Simulation summary

[r2SCAN+rVV10//rev-vdW-DF2] bond scission CH₃CH₂OH* → CH₂CH₂OH* + H* on Mo(110) bearing 1.1 coadsorbed toluene per nm², 1.75 nm² of surface per periodic cell (remark: the same calculation in rev-vdW-DF2 missed its lab check on clean surfaces' barriers; the clean surface's cell may differ in width): change in transition-state energy from the clean surface, with both energies relative to the gas = 0.23 eV
[G0W0@ωB97X-D3(BJ)//ωB97X-D3(BJ)] gaseous SnMeI2, name: diiodo(methyl)tin (remark: not checked against measurements): IE of occupied level 1, numbered from the top with degenerate levels merged = 8.3 eV, IE of occupied level 2, numbered from the top with degenerate levels merged = 9.6 eV, IE of occupied level 3, numbered from the top with degenerate levels merged = 9.8 eV, IE of occupied level 4, numbered from the top with degenerate levels merged = 9.9 eV, IE of occupied level 5, numbered from the top with degenerate levels merged = 10.2 eV, IE of occupied level 6, numbered from the top with degenerate levels merged = 10.5 eV
[HSE06-D3(BJ)//r2SCAN+rVV10] clean InAs(110), reaction N2H4 → NHNH2* + H* (dissociative adsorption), cell cross-section 1.57 nm² parallel to the surface (remark: not checked against measurements): energy of adsorption before reaction, with negative values for bound states = -1.25 eV, E(product) − E(separated reactants) = 0.66 eV, product energy referenced to the separated reactants, at the energetically preferred site found = -0.26 eV
[rev-vdW-DF2//r2SCAN+rVV10] H-passivated Ge(110), one H per top Ge, with 17.7 nm⁻² O added by adsorption, reaction O(g) → O(surface), simulation cell with a 1.36 nm² cross-section parallel to the surface (remark: r2SCAN+rVV10 missed its lab check on metals; a rebuilt layer, which a real surface needn't reach): mean reaction energy between zero coverage and this coverage = -5.70 eV
[B3LYP-D4/C-PCM] third transition state in the aqueous cleavage of the Zn-O bond of Zn(OH)(H2O)2-OSn(OH)3 (a cluster model of an oxide of In, Ga, Zn or Sn, such as IGZO or ITO) by HF with H3O⁺, 3 further explicit waters, etchant at 1 mol/L, its parts already together, a path on which the metal first binds the new group; at this point: Zn-O breaks: d(Zn–O) for the bond to the leaving group = 2.862 Å, magnitude of the imaginary wavenumber = 104 cm^-1
[CCSD(T) with measured sublimation enthalpies and rev-vdW-DF2's formation energy of the solid] reaction of 5 TiI₄, 23 SiCl₄ and 16 H₂, all gaseous, to give solid Ti₅Si₃ plus 20 SiCl₃I and 32 HCl in the gas phase: reaction enthalpy ΔH at T = 298 K = 26.31 eV
[HSE06-D3(BJ) on r2SCAN+rVV10 geometries] AbC BaC-stacked ZrSSe on PtSe₂, with ZrSSe ordered S-Zr-Se from the bottom, registry given bottom first, anions in caps, strained to a shared lattice constant a (remark: not checked against measurements; sensitive to the layer spacing, which this method didn't relax): stacking energy with respect to AbC AcB = -15.59 meV per unit cell
[PBE0-D3(BJ) on r2SCAN+rVV10 geometries] amorphous SnO2, reaction Sn-O + HCl → Sn-Cl + H-O of one molecule with one Sn-O bond, at one 2.05 Å bond picked for a low transition state, with the attacked Sn bonded to 5 O, and the leaving O to 3 Sn at angles of 106° and 126° to the bond (remark: a learned potential made the glass): calculated E_g (Γ point, unreacted cell without the molecule) = 3.08 eV
[optB88-vdW//rev-vdW-DF2] adsorbed NH₂NH on Ir(111) with preadsorbed CH₂CHCH₂ at 2.9 per nm², 1.03 nm² of surface per periodic cell (remark: the same calculation in rev-vdW-DF2 missed its lab check on clean surfaces; the layer rearranges into a higher form than its reference, and a lower one may exist): formation energy referenced to gas-phase NH₃ and H₂ = 1.01 eV, adsorption energy relative to that on the clean surface (positive = destabilized) = 0.61 eV
[ωB97M-V/SMD//B3LYP-D4 with no outer waters and a literature proton hydration energy] the aqueous equilibrium [Hg(SO4)(H2O)5] ⇌ [Hg(SO4)(OH)(H2O)2]⁻ + 2 H2O + H⁺, ligand, in any protonation state: sulfate (remark: this method missed its lab check; the method's mean absolute error on like measurements is 4.1 log units): acid dissociation constant (pKa) at 25 °C = -1.4, standard molar Gibbs energy of reaction at 25 °C = -7.9 kJ mol⁻¹
[BEEF-vdW on rescaled rev-vdW-DF2 geometries] substitutional Zr at the Si site 1.4 Å below the Si-terminated (011) surface of MnP-type RhSi, axis convention b < a < c (remark: the same calculation in rev-vdW-DF2 missed its lab check on pure metals; a whole plane shifted sideways, so it may depend on the slab's size): E_sub (Zr replacing Si, solid Zr and Si as references) = 1.23 eV
[LAK on r2SCAN geometries] amorphous In-Ga-Zn-O (In:Ga:Zn = 1:3:2), Zn atom (neighbours O at 1.87, 1.92, 1.97 and 2.30 Å; nearest metal Ga at 2.87 Å; 2.61 Å from the defect) at an O vacancy (charge +2; the missing O was bonded to 2 Ga and 1 Zn; nearest metals Ga at 1.9 Å, Zn at 2.6 Å, Ga at 2.6 Å, Ga at 3.3 Å and Zn at 3.4 Å) (remark: such values missed their lab check; a learned potential made the glass): electric quadrupole interaction constant C_Q(⁶⁷Zn) = 33.9 MHz, quadrupolar asymmetry = 0.58
[G0W0@ωB97X-D3(BJ)//ωB97X-D3(BJ)] gaseous GaF2(NH2), name: amidodifluorogallium (remark: not checked against measurements): IE of occupied level 2, numbered from the top with degenerate levels merged = 14.2 eV, IE of occupied level 3, numbered from the top with degenerate levels merged = 14.5 eV, IE of occupied level 4, numbered from the top with degenerate levels merged = 14.9 eV, IE of occupied level 5, numbered from the top with degenerate levels merged = 15.3 eV, IE of occupied level 6, numbered from the top with degenerate levels merged = 15.5 eV, IE of occupied level 7, numbered from the top with degenerate levels merged = 17.4 eV
[PBEsol on HSE06 geometries] ordered Hf₀.₅Zr₀.₅O₂ (Pc, monoclinic), tantalum-nitrogen pair (Ta(Hf)–N(O)), polar orthorhombic phase, Hf and Zr in alternate (001) planes, charge -1, spin 1/2, on the O site with 2 Hf and 2 Zr at a mean 2.19 Å, about C1 symmetry, nucleus: Ta with 1 N at 2.03 Å and 6 O at 2.06 to 2.35 Å, part of the defect and with the most spin (remark: transition-metal guests' couplings missed their lab check; the orbital term is left out, and may be large; the isotropic part lacks core polarization): ¹⁸¹Ta anisotropic hyperfine parameter b (A∥ = a + 2b) = -45.4 MHz
[rev-vdW-DF2] reaction MoH2(cyclo[CCHCHCHCH])(Cp)* → MoH2(Cp)* + cyclo[CCHCHCHCH]* on Mo/N-terminated β-Mo2N(001): Mo–C distance in the transition state, breaking bond = 2.82 Å, imaginary frequency of the transition state (magnitude, rigid slab) = 77 cm^-1, Bader charge on the adsorbate in the transition state (net) = -1.03 e, zero-point energy contribution to the forward activation barrier = 0.00 eV
[HSE06-D3(BJ)//r2SCAN+rVV10] Si(001)-2×1, otherwise clean, reaction AlCl2* → AlCl* + Cl* (decomposition of an adsorbed fragment; the group's Cl moves to a surface Si atom that is three or more bonds from its site) at neighbouring atoms of two dimers in one row (Si-AlCl2 and Si-Cl), calculated in a cell of 2.36 square nanometers (remark: r2SCAN+rVV10 missed its lab check on barriers; a higher saddle may lie on the way; the surface rearranged as it relaxed): energy barrier = 0.17 eV, activation energy of the backward reaction = 0.10 eV, overall reaction barrier, taken as the largest uphill energy difference from any earlier to any later state = 0.52 eV
[HSE06 ΔSCF] SiO2 on the polar faces of GaN, O atom (bonded to 1 Si at 1.59 Å and 1 Ga at 1.81 Å with an angle of 125°; 4.3 Å from the defect's centre; 1.0 Å into the amorphous SiO2 from the interface at the Ga face (0001) of GaN) at an N vacancy with added O (charge -1; 1.4 Å into the GaN from the interface at the Ga face (0001) of GaN) in a stack (remark: atoms' shifts narrowly missed their lab check; one small model of the interface): O 1s core-level shift with respect to the mean binding energy in the interior of a-SiO₂ without the defect = -2.13 eV
[HSE06 on r2SCAN geometries] BAs (F-43m) with Be replacing 1.56% of the B atoms (5.7×10²⁰ cm⁻³), neutral dopants in a periodic supercell, undoped r2SCAN lattice parameters, without SOC (remark: not checked against measurements): Fermi level position below the valence band maximum of the undoped host at the same hole concentration with a jellium background = 0.253 eV
[transition-state theory with Eckart tunneling on PBE0-D3(BJ)//ωB97X-D3(BJ)] abstraction reaction Zn(CH₃)₂ + O → Zn(CH₂)(CH₃) + OH in the gas phase (remark: in ωB97M-V at 300 °C it's limited by collisions, so only an upper bound; overstated, as the saddle lies below the reactants; the pair may be trapped as a complex): log₁₀ of the rate coefficient in cm³ molecule⁻¹ s⁻¹ at 100 °C in the high-pressure limit = -9.2, log₁₀ of the rate coefficient in cm³ molecule⁻¹ s⁻¹ at 200 °C in the high-pressure limit = -9.2, log₁₀ of the rate coefficient in cm³ molecule⁻¹ s⁻¹ at 300 °C in the high-pressure limit = -9.1, log₁₀ of the rate coefficient in cm³ molecule⁻¹ s⁻¹ at 400 °C in the high-pressure limit = -9.1
[collision-limit rate theory on CCSD(T)//ωB97X-D3(BJ)] gas-phase ligand exchange between GaH₂(CH₃) and BH₃ to form GaH₃ and BH₂CH₃ (remark: not checked against measurements; no saddle was found, and the real rate may be far lower; the pair may be trapped as a complex): upper-bound log₁₀[k_∞(100 °C)/(cm³ molec⁻¹ s⁻¹)] = -9.2, upper-bound log₁₀[k_∞(200 °C)/(cm³ molec⁻¹ s⁻¹)] = -9.2, upper-bound log₁₀[k_∞(300 °C)/(cm³ molec⁻¹ s⁻¹)] = -9.1, upper-bound log₁₀[k_∞(400 °C)/(cm³ molec⁻¹ s⁻¹)] = -9.1
[HSE06] nitrogen vacancy near the Si₃N₄/Si(111) interface, d = 5.4 Å from interface 1 into a-Si₃N₄, local coordination 3 × Si (remark: one site in one model; the defect moves or rebonds away from this site): M_tot (spin) for charge state -1 = 0.00 μB, shortest Si-Si distance across the vacancy in charge state -1 = 2.30 Å
[LAK on r2SCAN geometries] amorphous indium-gallium oxide (2:1 In:Ga), O atom (bonded to 2 In and 1 Ga; 2.91 Å from the defect) at interstitial H (charge -1; as H on metal; nearest metals In at 1.8 Å, In at 2.3 Å, Ga at 2.5 Å, In at 3.2 Å and Ga at 3.5 Å) (remark: such values missed their lab check; a learned potential made the glass; usually not the lowest form at this charge; the sign means little, as η is near 1): C_Q(¹⁷O) = -5.78 MHz
[RPBE at r2SCAN's lattice] zinc-blende GaAs (F4̄3m, cubic), oxygen-oxygen pair (O(As)–O(As)), charge state +2, C_2v symmetry: average O–Ga bond length (3 bonds) for the second of the defect's two O atoms (64-site supercell, single k-point) = 2.031 Å, ⟨d(O–Ga)⟩ over 3 Ga neighbors of one of the two O in the defect (64-site cell, single k-point) = 2.036 Å
[optB88-vdW//rev-vdW-DF2] surface reaction Si₂H₆* → SiH₃SiH₂* + H* on the silicon-terminated (111) face of C54-phase TiSi₂ at an initial C₆H₆ coverage of 1.7 per nm², 1.82 nm² of surface per periodic cell (remark: the same calculation in rev-vdW-DF2 missed its lab check on clean surfaces' barriers): E_TS − E(separately adsorbed products) = 0.37 eV, E_TS relative to the gas-phase reactant = -0.60 eV